Rh2Be2Zn (space group P4/mbm); r2SCAN meta-GGA; magnetic moment per atom: 0.00 Bohr magnetons per atom
La2SbN (space group Cmce); r2SCAN+rVV10; magnetic moment per atom: 0.00 Bohr magnetons per atom
Ag2CdZn3Ga2S8 (space group P1); r2SCANh; magnetic moment per atom: 0.00 Bohr magnetons per atom
LaTl2Bi2 (space group Cmcm); r2SCAN+rVV10; magnetic moment per atom: 0.00 Bohr magnetons per atom
Pt2 Sr5 Zn5 (space group Cmcm, no. 63); r2SCAN meta-GGA; magnetic moment per atom: 0.00 Bohr magnetons per atom
Ag1 Hf1 (space group P4/nmm, no. 129); r2SCAN meta-GGA; magnetic moment per atom: 0.00 Bohr magnetons per atom
Bi1 O4 Y1 (space group P2/c, no. 13); r2SCAN meta-GGA; magnetic moment per atom: 0.00 Bohr magnetons per atom
monoclinic LiVO<sub>3</sub> (space group C2/c, no. 15); r2SCAN meta-GGA; magnetic moment per atom: 0.00 Bohr magnetons per atom
Cd12 Pb1 S16 Zn3 (space group I-43m, no. 217); r2SCANh; magnetic moment per atom: 0.00 Bohr magnetons per atom
Ge4 Sc1 Ti1 (space group Amm2, no. 38); r2SCAN+rVV10; magnetic moment per atom: 0.00 Bohr magnetons per atom
Ce2 N3 Zr1 (space group Immm, no. 71); r2SCAN meta-GGA (remark: the magnetic order is undecided); magnetic moment per atom: 0.17 Bohr magnetons per atom
Ir7 N16 W1 (space group P1, no. 1); r2SCAN meta-GGA (remark: the magnetic order is undecided); magnetic moment per atom: 0.04 Bohr magnetons per atom